Computed values

Task: estimate the DFT-r2SCAN result for Si2GeC (P-4m2, no. 115) (remark: doubtful: it includes the strain energy of another functional's geometry).
Answer: energy of mixing from SiC and SiGe in the F-43m structure 457.9 meV/atom

Task: estimate the DFT (LDA) result for Si4GeC3 (P-43m).
Answer: energy of mixing from SiC and SiGe in the F-43m structure 391.4 meV/atom

Task: estimate the DFT (LDA) result for Si8Ge3C5 (I-4m2) (remark: doubtful: it includes the strain energy of another functional's geometry).
Answer: energy of mixing from SiC and SiGe in the F-43m structure 433.1 meV/atom